Simulation summary

WHfMo2S8 in No. 187 (lattice fixed to that of WTiMo2S8) was studied in rVV10, where its calculated band gap equals 0.00 eV.
Within MACE-MPA-0 (machine-learned potential), YAuNi in No. 74 is found to have a Hill-averaged shear modulus G_H of 34.44 GPa, a VRH-averaged elastic modulus E of 92.08 GPa, a Hill-averaged Poisson ratio of 0.337, an isotropic aggregate V_P of 3.676 km s⁻¹, a polycrystalline transverse sound velocity of 1.823 km s⁻¹ and a Debye temperature Θ_D from the average sound velocity of 230.7 K.
BaMoRuAs2 in No. 119 was studied in SevenNet-0 (machine-learned potential), where its Hill-averaged shear modulus G_H equals 18.48 GPa, its VRH-averaged elastic modulus E equals 50.37 GPa, its elastic stiffness coefficient c11 equals 93.97 GPa, its elastic stiffness coefficient c12 equals 73.42 GPa, its elastic stiffness coefficient c13 equals 43.53 GPa and its elastic stiffness coefficient c33 equals 66.96 GPa.
Within SevenNet-0 (machine-learned potential), SrZn3Ag2 in P6/mmm is found to have an atomic volume of 20.5 Å3/atom.
Within r²SCAN, CdBe2S2Se in No. 44 (uniaxial [100] strain of +1.6%, laterally clamped) is found to have a strain energy of 1.881 meV/atom and a stress along the uniaxial loading direction (positive for tension) of 2.017 GPa.
Within PBEsol, LuO3 in No. 63 is found to have an atomic volume of 11.0 Å3/atom.
ZrSn2O6 in P-31m was studied in HSE06, where its elastic stiffness coefficient c13 equals 149.5 GPa, its elastic stiffness coefficient c33 equals 245.4 GPa, its elastic stiffness coefficient c44 equals 135.0 GPa, its Hill-averaged Poisson ratio equals 0.285, its isotropic aggregate V_P equals 7.320 km s⁻¹ and its polycrystalline transverse sound velocity equals 4.016 km s⁻¹.
Co2Zn2Ge in No. 164 was studied in HSE06 (remark: without LO-TO splitting), where its highest Γ-point phonon frequency equals 289 cm⁻¹.
Hf4Nb4MgIn in No. 65 was studied in r²SCAN, where its atomic volume equals 20.3 Å3/atom.
AuPd2 in No. 71 was studied in r²SCAN, where its D_calc equals 14.34 g cm⁻³, its avg. NN distance r_NN equals 2.808 Å, its lattice constant a equals 2.817 Å, its b-axis length equals 3.982 Å, its c lattice constant equals 8.462 Å and its mean distance between the palladium site and the 12 closest atoms equals 2.817 Å.
Within HSE06, davemaoite (calcium metasilicate) in No. 221 (under uniaxial strain of +2% in the [001] direction) is found to have a calculated band gap of 5.71 eV.
NiCuTe in No. 216 was studied in PBEsol, where its enthalpy of formation equals -0.09 eV per atom.